DFT results

[DFT-r2SCAN] HfO2 (polar orthorhombic Pca2₁) doped with Lu on 6.25% of the cation sublattice and charge-balanced by vacancies on 1.56% of O sites, zero stress, one Hf30Lu2O63 SQS supercell, coherent switching, oxygen moving across the cation planes, Pbcm pathway (remark: the same calculation in r2SCAN+rVV10 missed its lab check; real films switch at far lower fields): intrinsic coercive field from max. dE/dP along the path, forward switching = 19.6 MV/cm, intrinsic coercive field from the maximum slope of the switching path, backward = 19.2 MV/cm
[PBE0-D3(BJ)] gas-phase reaction TiF4(NCMe) → TiF4 + MeCN, NCMe: acetonitrile: reactant Ti-N distance to the leaving group = 2.329 angstrom, total Mayer-Wiberg bond order to the leaving ligand = 0.24, relaxed bond stiffness (inverse compliance) of the bond being cleaved = 52 N/m, QTAIM charge of the leaving ligand in the reactant = 0.06 e, electronic dissociation energy to unrelaxed fragments = 82 kJ/mol
[scalar-relativistic ωB97M-V] an isolated pair of neutral Sc and Lu atoms, lowest electronic state found, relative to the separate atoms (remark: not checked against measurements): E_int at R = 2.2 Å = 0.804 eV, E_int at R = 2.4 Å = 0.029 eV
[ωB97M-V//PBE0-D3(BJ)] gas-phase reaction Zr(NMe2)(OH)3 → Zr(OH)3 + NMe2 (remark: not checked against measurements): reaction enthalpy for bond cleavage at 298 K = 352.6 kJ/mol, G(products) − G(reactants) at 298 K and 1 bar = 301 kJ/mol, G(products) − G(reactants) at 500 K and 1 bar = 266 kJ/mol, G(products) − G(reactants) at 700 K and 1 bar = 232 kJ/mol